DFT results

Crystal; Space group; Theory; Scattering efficiency of the strongest Raman line [×10⁻⁹ per cm per sr]; Raman scattering efficiency dS/dΩ summed over all modes [×10⁻⁹ per cm per sr]
zinc oxide (ZnO); #186; r2SCAN; 6.6; 18